DFT results

Calculations on the elementary step cyclo[CH(SiH)CHCHCHCH]_ads → Cp_ads + SiH_ads at the silicon-terminated CoSi2(111) surface with r2SCAN+rVV10//rev-vdW-DF2 (remark: not checked against measurements) yield a reaction energy (each species adsorbed separately) of -0.38 eV. With r2SCAN+rVV10 + harmonic transition-state theory on rescaled rev-vdW-DF2 geometries and vibrations, we obtain for F penetration into CoAl(110) (Al/Co termination) (1.5 F atoms per nm², from the lowest-energy adsorption site to the lowest-energy subsurface site at depth ≤ 2.15 Å) (remark: not checked against measurements; the slab may have a lower magnetic state) a log10 of the rate constant in s⁻¹ (200 °C) of -34.7, a log10 of the rate constant in s⁻¹ (300 °C) of -26.5 and a log10 of the rate constant in s⁻¹ (400 °C) of -20.8.